Simulation summary

| Formula | Method | VBO (film − the substrate) [eV] | CBO (film − the substrate) [eV] |
|---|---|---|---|
| cubic KCl(100)/cubic PbTiO3(100) interface | r2SCAN+rVV10 with HSE06 band edges | -1.37 | 2.51 |
| 4H SiC(11-20) on R-3c Ga2O3(01-12) | r2SCAN+rVV10 with HSE06 band edges | 2.43 | 0.937 |
| P4/nmm SnO(001) on P31c Si3N4(10-10) | r2SCAN+rVV10 with HSE06 band edges | 1.81 | -4.09 |
| monoclinic Al2Ge2O7(11-1)/tetragonal Zr3GeO8(103) interface | r2SCAN+rVV10 with HSE06 band edges | -0.336 | -0.394 |